Calculated properties

An O atom (bonded to 1 In, 1 Ga and 1 Zn; 3.98 Å from the defect) at interstitial H (charge +1; as a hydroxyl; nearest metals Zn at 2.4 Å, Zn at 2.4 Å, In at 2.6 Å, Zn at 2.7 Å and In at 2.9 Å) in InGaZnO4 (amorphous, quench rate = 3 K/ps) was studied in r²SCAN (remark: not checked against measurements; a learned potential made the glass; without the cell's charged background, about 0.2 eV higher per unit of positive charge; with the core hole its sign may differ), where its ΔEB(O 1s, initial state) with respect to the pristine-film O average equals 0.41 eV and its initial-state O 1s core-level binding energy shift relative to the same atom in the defect-free structure equals 0.03 eV.